| compound | system | method | remark | solution energy of niobium for host + monoclinic NbON → Nb-doped host + monoclinic ZrO2 [eV per Nb] | dopant-induced shift in the vacuum-level step ΔE_vac (dopant side minus far side) [eV] |
|---|---|---|---|---|---|
| a free-standing (101) film of 6 cation layers cut from tetragonal (P42/nmc) ZrO2 | indexed on a 3.6 × 3.6 × 5.2 Å cell, bare, doped with 1 Nb for Zr and 1 N for O per 45 Å² cell, dopants in the second cation layer | LDA on r2SCAN+rVV10 geometries | not checked against measurements | 0.554 | -0.01 |